Simulation summary

Co (cobalt metal) (No. 194), cleavage through a sheet of Y on Co sites in the (0001) plane, 1 Y per 4 primitive in-plane unit cells (planar density 4.78 × 10¹⁴ cm⁻²), electrically neutral cell, fracture plane between layers initially 1.98 Å apart by GGA-PBEsol => rigid separation energy (at a rigid opening of 2.2 Å) 3.992 J/m², rigid separation energy (rigidly separated, far apart) 4.372 J/m²
O vacancy near the amorphous Al<sub>2</sub>O<sub>3</sub>/amorphous InGa<sub>3</sub>Zn<sub>2</sub>O<sub>8</sub> interface, 0.3 Å into the amorphous InGa3Zn2O8 from interface 1, total charge 0, reaction: the O vacancy + H2 → 2 H on its cations by HISS + transition-state theory with a kT/h prefactor (remark: one path at one site in one model; not checked against measurements) => log10 of the zero-point-corrected forward rate per second (at 125 °C) -5.5, log10 of the zero-point-corrected forward rate per second (at 400 °C) 2.2
low-density amorphous InGaZnO<sub>4</sub> (4.75 g/cm³), O atom (bonded to 1 In, 1 Ga and 1 Zn; 3.38 Å from the defect) at interstitial H (charge +1; as a hydroxyl; nearest metals In at 2.6 Å, In at 2.6 Å, Zn at 3.7 Å, Zn at 3.7 Å and Zn at 3.8 Å) by r²SCAN (remark: not checked against measurements; a learned potential made the glass; without the cell's charged background, about 0.2 eV higher per unit of positive charge; with the core hole its sign may differ) => initial-state O 1s binding-energy shift (relative to its element's mean in the defect-free film) 0.51 eV, initial-state O 1s binding-energy shift (relative to the same atom without the defect) 0.79 eV
amorphous SiO<sub>2</sub> with 4.1 OH per 100 Å² of surface, reaction [C4H7O2]* + HfCl4 → Cl* + [C4H7O2]HfCl3 at a full inhibitor layer of butanoic acid (bound by nPrCOOH + OH* → C4H7O2* + H2O; 3.4 per nm²), 1.45 nm² supercell by optB88-vdW//r2SCAN+rVV10 (remark: not checked against measurements; one patch of a glass that a learned potential made; the separated products may be too high; the slab has a lower form) => reaction energy (from the separated reactants to the separated products) 0.61 eV
baddeleyite-type hafnium(IV) oxide, interstitial nickel atom, spin-1/2 center with charge -1 and roughly C1 symmetry by r2SCAN on HSE06 geometries (remark: this charge is never the stable one) => net spin on all the Hf atoms 0.26 electrons, net spin on all the Ni atoms 0.52 electrons, net spin on all the O atoms 0.23 electrons
SiBr(ads) + H(ads) → HBr(ads) + Si(ads) on Si-terminated NbSi<sub>2</sub>(10-12) by rev-vdW-DF2 (remark: the saddle has no imaginary mode on a rigid slab) => Si-Br distance in the transition state (breaking bond) 3.11 Å, Br-H distance in the transition state (forming bond) 1.50 Å, net Bader charge on the adsorbate in the transition state -0.35 e, zero-point correction to the forward barrier -0.04 eV
gas-phase reaction [FeCl2]2 → 2 FeCl2 by a collision-limit estimate on r2SCAN-D4//PBE0-D3(BJ) (remark: not checked against measurements; a ground state's spin is unsure) => log10 of an upper bound on the high-pressure rate constant in s⁻¹ (200 °C) 1.0, log10 of an upper bound on the high-pressure rate constant in s⁻¹ (300 °C) 4.0, log10 of an upper bound on the high-pressure rate constant in s⁻¹ (400 °C) 6.2
reaction Ru(acac)2(CO)2(g) + 3 AlH3(N(CH3)3)(g) → Ru(s) + 3 AlH2(acac)(g) + 3/2 N(CH3)3(g) + 3/2 HCN(g) + 4 H2(g), acac: acetylacetonate by ωB97M(2) with measured sublimation enthalpies (remark: the same calculation in ωB97M-V missed its lab check) => reaction enthalpy at 298 K -1.09 eV